Simulation summary

At the r²SCAN+rVV10 shifted to the HSE06 gap level, GeSe [I4/m, No. 87] shows a calculated absorption threshold measured from the band-gap energy of 0.29 eV, an energy at which direct absorption first reaches 10 per micrometre of 2.15 eV, an α at 589 nm (direct transitions only) of 7.7 per μm and an ideal solar cell efficiency η (thickness L = 0.5 μm, direct absorption) of 21.5 %.

At the DFT-r2SCAN level, Au4PdPt4 [I4/mmm, No. 139] shows a real permittivity ε′ at 633 nm of -13 and an imaginary part of the dielectric constant at a wavelength of 633 nm of 18.

According to DFT-HSE06, K3LaTe6Y2 [C2/m, No. 12] has a calculated smallest valence-to-conduction band separation at the same k-point of 2.61 eV, a calculated fundamental gap including spin–orbit effects of 1.75 eV and a calculated minimum direct band gap with spin-orbit coupling of 2.47 eV.

According to DFT-r2SCAN, LaP2Pd5 [Immm, No. 71] (remark: elastically unstable) has a C11 of 183 GPa, a C12 of 87.3 GPa, a C13 of 102 GPa, a C22 of 281 GPa, a C23 of 119 GPa and a C33 of 212 GPa.

According to r²SCAN+rVV10, Cl5Fr2OTa [I4mm, No. 107] has a shortest Ta–O bond length of 1.74 angstrom, a shortest Ta–Cl bond length of 2.41 angstrom and a shortest Fr–Cl bond length of 3.54 angstrom.

At the r²SCAN+rVV10 level, La2Se3 [Pnma, No. 62] shows a mean Bader effective charge QB of La of 1.83 e and a mean Bader effective charge QB of Se of -1.22 e.

At the DFT-r2SCAN level, In5Mg2Zr [I4/mmm, No. 139] shows a mean Bader effective charge QB of Mg of 1.31 e, a mean Bader effective charge QB of Zr of 1.18 e and a mean Bader effective charge QB of In of -0.76 e.

At the DFT-r2SCAN level, Li5YS4 [Immm] shows an EFG tensor eigenvalue Vzz for Y of -2.90 ×10²¹ V/m² and an electric field gradient asymmetry η at the yttrium nucleus of 0.98.

At the r²SCAN+rVV10 level, Cs2IrOCl5 [Cmcm] shows a bulk modulus B0 of 19 GPa.

According to r²SCAN+U+rVV10, AgBr5MnTl [C2/c, No. 15] has a formation enthalpy of -0.76 eV per atom.

According to DFT-r2SCAN, B2FeMo [Amm2, No. 38] has an ε2^inter(3 eV) of 15 and an ε2^inter(5 eV) of 13.

At the DFT-r2SCAN level, Mg2Ag2In [C2/c] shows an EFG tensor eigenvalue Vzz for In of -4.51 ×10²¹ V/m², an electric field gradient asymmetry η at the indium nucleus of 0.86, an In quadrupolar coupling constant CQ (absolute value) of 84.2 MHz and a highest NQR transition frequency for In of 13.1 MHz.

According to DFT-r2SCAN, CeO6RhSr2 [P2_1/c, No. 14] has a net magnetization of 0.10 μB per atom.

According to r²SCAN+rVV10, MnTe10Ti5 [P-1, No. 2] has a C44 of 23.7 GPa, a C55 of 31.2 GPa, a C66 of 29.0 GPa, a C14 of -0.6 GPa, a C15 of -2.8 GPa and a C16 of 4.7 GPa.

At the DFT-r2SCAN level, Ca2PdPt [P4/mmm, No. 123] shows a C11 of 111 GPa, a C12 of 43.9 GPa, a C13 of 57.6 GPa, a C33 of 98.2 GPa, a C44 of 33.4 GPa and a C66 of 17.5 GPa.

According to DFT-HSE06, BiCdVO5 [Pna21] has a calculated smallest valence-to-conduction band separation at the same k-point of 3.93 eV, a calculated fundamental gap including spin–orbit effects of 3.73 eV and a calculated minimum direct band gap with spin-orbit coupling of 3.73 eV.

At the DFT-r2SCAN level, Ba4ZnTiTa2O12 [I41/amd] shows a volumetric mass density of 7.50 g/cc.

At the r²SCAN+U level, Ba8FeNb6O24 [C2/m, No. 12] shows an effective mass of electrons of 2.00 m_e.

At the r²SCAN+rVV10 level, Br6CaCsTl [P312, No. 149] shows an electron DOS mass mde of 0.99 m_e, an effective DOS Nc (T = 300 K) of 2.5e+19 per cm³, an energy offset of the second conduction band from the first of 3.81 eV, a hole effective mass mp* of 7.6 m_e, a density of states effective mass of holes of 11 m_e and an effective density of states for holes at T = 300 K of 9.3e+20 per cm³.

According to DFT-r2SCAN, PdRu3Y2 [R-3m, No. 166] has an unscreened Drude plasma energy of 3.46 eV, a minimum Drude plasma frequency over polarization directions of 1.44 eV, a lowest plasmon energy ħω_pl of 9.92 eV, a plasmonic FOM (−Re ε/Im ε) at 633 nm of 0.31, a solar absorptance of an opaque sample of 33 % and a daylight transmittance of a 10 nm film of 14 %.

At the DFT-r2SCAN level, TaCrGa [Imma] shows a Cr quadrupolar coupling constant CQ (absolute value) of 6.80 MHz, a highest NQR transition frequency for Cr of 3.45 MHz, an EFG tensor eigenvalue Vzz for Ga of 6.71 ×10²¹ V/m², an electric field gradient asymmetry η at the gallium nucleus of 0.69, a Ga quadrupolar coupling constant CQ (absolute value) of 27.7 MHz and a highest NQR transition frequency for Ga of 14.9 MHz.

At the r²SCAN+U+rVV10 level, Br6CoLiRb2 [P-3m1, No. 164] shows a shortest Co–Br bond length of 2.54 angstrom, a shortest Li–Br bond length of 2.66 angstrom and a shortest Rb–Br bond length of 3.64 angstrom.

At the r²SCAN+U+rVV10 level, I8MgMn3 [R-3m, No. 166] shows an effective mass of electrons in the (001) plane of 0.96 m_e.

At the DFT-r2SCAN level, CuO8P2Zn2 [P-1, No. 2] shows a shortest P–O bond length of 1.52 angstrom, a shortest Cu–O bond length of 1.90 angstrom and a shortest Zn–O bond length of 1.96 angstrom.